Q: What does r2SCAN give for Re3TiS4Te4 (space group R3m)?
A: The E_f is -0.6 eV/atom.

Q: What does PET-OMat-S (machine-learned potential) give for LaNa3Cl6 (space group No. 146)?
A: The E_f is -2.2 eV/atom.

Q: What does rev-vdW-DF2 give for Ti3S2SeTe3 (space group No. 146)?
A: The E_f is -1.1 eV/atom.

Q: What does PET-OMAD-S (machine-learned potential) give for In2Cu2ZnS5 (space group No. 1)?
A: The E_f is -0.5 eV/atom.

Task: estimate the PBEsol result for Ni2PuSi2 (space group No. 139).
Answer: E_f -0.8 eV/atom

Q: What does mBEEF give for Co5Si (space group No. 164) (remark: doubtful: it includes the strain energy of another functional's geometry)?
A: The E_f is -0.2 eV/atom.

Q: What does r2SCAN+D3(BJ) give for C12H14N2O2Te4 (space group P21/c)?
A: The E_f is -0.1 eV/atom.

Task: estimate the MS0 result for Pb3ZnS4 (space group Pmm2) (remark: doubtful: it includes the strain energy of another functional's geometry).
Answer: E_f -0.5 eV/atom

Task: estimate the SevenNet-0 (machine-learned potential) result for Zr2CaSrO6 (space group No. 31).
Answer: E_f -3.3 eV/atom

Q: What does LDA give for PdTe (space group No. 186) (remark: doubtful: it includes the strain energy of another functional's geometry)?
A: The E_f is 0.0 eV/atom.
Measurements on PdTe (kotulskite, P63/mmc) find a formation enthalpy of -37.7 kJ/mol (298.15 K).

Q: What does HSE06 give for Al4CuNi (space group No. 156) (remark: doubtful: it includes the strain energy of another functional's geometry)?
A: The E_f is -0.2 eV/atom.

Task: estimate the AM05 result for BiNiPt6 (space group No. 123) (remark: doubtful: it includes the strain energy of another functional's geometry).
Answer: E_f 0.0 eV/atom

Task: estimate the rev-vdW-DF2 result for SnGa2Rh2 (space group No. 164).
Answer: E_f -0.4 eV/atom

Q: What does rev-vdW-DF2 give for Mo3Se2Te4 (space group No. 156)?
A: The E_f is -0.4 eV/atom.

Q: What does PBEsol give for Ag2Ge3 (space group P63/mmc)?
A: The E_f is 0.2 eV/atom.

Task: estimate the r2SCAN result for CrV2TiN4 (space group No. 74) (Imma order with 46% unlike pairs) (remark: doubtful: it includes the strain energy of another functional's geometry).
Answer: E_f -1.3 eV/atom

Q: What does HSE06 give for Au7Co (space group No. 139)?
A: The E_f is 0.0 eV/atom.

Task: estimate the HSE06 result for ScAgSe2 (space group P212121).
Answer: E_f -1.3 eV/atom

Task: estimate the PET-MAD-S 1.6 (machine-learned potential) result for Cu5Ag (space group No. 189).
Answer: E_f 0.1 eV/atom

Task: estimate the PBEsol result for NiPt2Mg (space group No. 123) (spins ferromagnetic).
Answer: E_f -0.5 eV/atom

Q: What does HSE06+D3(BJ) give for Ta2SiSeTe (space group No. 156) (remark: doubtful: it includes the strain energy of another functional's geometry)?
A: The E_f is -0.5 eV/atom.

Q: What does BEEF-vdW give for MnBa2S4 (space group No. 69) (remark: not the ground state; doubtful: it includes the strain energy of another functional's geometry)?
A: The E_f is -1.5 eV/atom.

Q: What does BLYP give for NbCo3Si4 (space group R3)?
A: The E_f is -0.1 eV/atom.

Task: estimate the WC result for Hg3BiI3 (space group Pm) (remark: doubtful: it includes the strain energy of another functional's geometry).
Answer: E_f -0.3 eV/atom

Q: What does HSE06 give for AlAgMg2S4 (space group No. 39)?
A: The E_f is -1.2 eV/atom.

Task: estimate the PBEsol result for W5P4 (space group No. 87).
Answer: E_f -0.4 eV/atom

Q: What does LDA give for 211 MAX phase AlTa2C (remark: doubtful: it includes the strain energy of another functional's geometry)?
A: The E_f is -0.6 eV/atom.

Q: What does TM give for Ga5P4As (space group No. 166) (remark: doubtful: it includes the strain energy of another functional's geometry)?
A: The E_f is -0.1 eV/atom.

Task: estimate the MACE-MPA-0 (machine-learned potential) result for Hg3Pb3S4Te2 (space group No. 156).
Answer: E_f -0.2 eV/atom

Task: estimate the SevenNet-l3i5 (machine-learned potential) result for MoHf4Si3 (space group No. 140).
Answer: E_f -0.7 eV/atom

Q: What does PET-OMat-S (machine-learned potential) give for SnCo4Ge (space group No. 26)?
A: The E_f is 0.0 eV/atom.

Q: What does RPA@r2SCAN give for Ga2In (space group No. 139)?
A: The E_f is 0.1 eV/atom.